Computed values

- monoclinic HfO2, point defect Ir_{Hf}, charge 0, spin 1/2, about C1 symmetry, nucleus: Hf with 7 O at 2.05 to 2.29 Å, 3.35 Å from the atom with the most spin: PBEsol on HSE06 geometries (remark: hardly checked against measurements for such a metal; the isotropic part lacks core polarization) isotropic hyperfine coupling constant of ¹⁷⁷Hf 13.8 MHz, axial part (A∥ − A_iso)/2 of the ¹⁷⁷Hf hyperfine tensor 0.92 MHz